[r²SCAN+D4] BiSb [R3m]: density = 8.21 g/cm³, energy above competing phases = -9 meV/atom, states at Fermi level = 0.02 per eV per atom [experimental value: BiSb (R-3m): density 8.392 g/cm³ (284.15 K, specific gravity of Bi-Sb alloy)]